Calculated properties

When in-plane Al diffusion along the coincidence interface between Rh(111) and Si-terminated 3C-SiC(111) (matched at 4:3 surface cells, rotated by 30°, SiC strained by 0.7% and 0.7%) is calculated with RPBE (remark: the same calculation in r2SCAN missed its lab check; an idealized interface), the E_m(Al_Rh–V_Rh) along [-101] is 1.49 eV and the E_m(Al_Rh–V_Rh) along [1-21] is 1.49 eV.